Computed values

| Crystal | Case | Functional | Remark | Result |
|---|---|---|---|---|
| methylated amorphous SiO2 (a model of SiOCH), with 2.8 Si-CH3 and 1.4 OH per nm², carrying the product of O-H* + MoCp2H2 → O-MoH2(C5H5)* + CpH | H2 adsorbed, surface cell area 1.45 nm², p = 10 Pa | transition-state theory on r2SCAN+rVV10 | not checked against measurements; one patch of a glass that a learned potential made; the slab may have a lower form | log10 of the equilibrium fractional coverage by the intact molecule, ignoring reactions (250 °C) -8.5 |
| bare W(110) | triisobutylaluminium adsorbed on a full inhibitor layer of butanethiol (bound by BuSH → C4H9S* + ½ H2; 6.1 per nm²), 1.48 nm² cell | r2SCAN+rVV10 | - | shortest distance from the molecule's Al to an inhibitor's H 2.88 Å; height of the precursor's Al above the undisturbed layer's top heavy atom 3.4 Å; net Bader charge of the adsorbed molecule 0.01 e |
| OH-covered m-HfO$_2$(-111) (terminal hydroxyls: 2.3 nm⁻², bridging hydroxyls: 2.3 nm⁻²) | reaction Ru(dmbd)(CO)3 → Ru(dmbd)(CO)2* + CO (Ru(dmbd)(CO)3 = tricarbonyl(2,3-dimethylbutadiene)ruthenium), surface cell area 1.31 nm², p = 10 Pa | transition-state theory on HSE06-D3(BJ)//r2SCAN+rVV10 | r2SCAN+rVV10 missed its lab check on sticking probabilities; with estimated vibrations | log10 of the net rate per site in s⁻¹, ignoring competing reactions (150 °C) -6.8; log10 of the net rate per site in s⁻¹, ignoring competing reactions (250 °C) -5.8; log10 of the net rate per site in s⁻¹, ignoring competing reactions (350 °C) -5.0; log10 of the net rate per site in s⁻¹, ignoring competing reactions (450 °C) -4.5 |
| Mo(110)-(2×1)-O (0.5 ML, threefold hollow sites) | MoO2Cl2 adsorbed on a full inhibitor layer of butanethiol (bound by BuSH → C4H9S* + ½ H2; 5.0 per nm²), 1.82 nm² periodic slab model | optB88-vdW//r2SCAN+rVV10 | not checked against measurements | molecular adsorption energy (negative if bound) -0.79 eV |
| bare Cu(111) slab | bis(hexafluoroacetylacetonato)copper adsorbed on a full inhibitor layer of butanethiol (bound by BuSH → C4H9S* + ½ H2; 6.1 per nm²), less one molecule per cell,, surface cell area 1.48 nm², p = 10 Pa | transition-state theory on rev-vdW-DF2//r2SCAN+rVV10 | not checked against measurements; the adsorbed precursor is ionized, so this holds only at about one per cell; with estimated vibrations | log10 of the equilibrium fractional coverage by the intact molecule, ignoring reactions (250 °C) -5.4 |
| TiN(111) with F adsorbed at full coverage in the would-be N positions of the next layer | reaction Ru(dmbd)(CO)3 → Ru(dmbd)(CO)2* + CO (Ru(dmbd)(CO)3 = tricarbonyl(2,3-dimethylbutadiene)ruthenium), 0.93 nm² periodic slab model | r2SCAN+rVV10 | - | Bader charge of the reacting F atom at the transition state -0.81 e; Bader charge of the reacting Ru atom at the transition state 0.79 e; Bader charge of the reacting C atom at the transition state 1.18 e |
| bare Ru(0001) slab | reaction Ru(EtCp)2 → C14H17Ru* + H* (by C-H scission; Ru(EtCp)2 = bis(ethylcyclopentadienyl)ruthenium) at a full inhibitor layer of butylsilane (bound by SiH3(nBu) → SiC4H10* + H2; 6.3 per nm²), 1.57 nm² periodic slab model | rev-vdW-DF2//r2SCAN+rVV10 | not checked against measurements; a surface atom is drawn up, over an unknown barrier; from a constrained structure, not a true saddle; the reference layer relaxed to a lower form | transition-state energy (relative to the separated reactants) 6.20 eV; activation barrier (from the adsorbed state) 6.83 eV; shift of the transition-state energy by the inhibitor (inhibited less uninhibited surface, each at its best site) 8.04 eV |
| β-Si$_3$N$_4$(0001) slab with surface densities of 6.0 nm⁻² for Cl and 6.0 nm⁻² for NH | MoF6 adsorbed, 1.50 nm² periodic slab model | r2SCAN+rVV10 | not checked against measurements | molecular adsorption energy (negative if bound) -0.25 eV |